Formula	Case	Method	Ground-state partial charge on germanium from Bader analysis [e]	Change in Ge Bader charge relative to the perfect crystal [e]
Ge	complex formed by C on a lattice site and interstitial H, at the measured lattice, charge -1, atom: Ge with 1 C at 2.05 Å and 3 Ge at 2.46 to 2.50 Å, 2.0 Å from the defect	r2SCAN	0.36	0.36